Crystal & Case & Functional & Remark & Isotropic component of the ¹⁷⁷Hf hyperfine tensor [MHz] & ¹⁷⁷Hf dipolar HFC A_dip (A∥ = A_iso + 2A_dip) [MHz] \\
\hline
monoclinic hafnium(IV) oxide & S–vacancy defect pair (S_O–V_Hf), charge -1, spin 1/2, on the O site with 3 Hf at a mean 2.08 Å, about C1 symmetry, nucleus: Hf with 6 O at 1.96 to 2.24 Å and 1 S at 2.77 Å, 2.77 Å from the atom with the most spin & DD-PBE0 on HSE06 geometries & this charge is never the stable one; the isotropic part lacks core polarization & 4.33 & 0.56 \\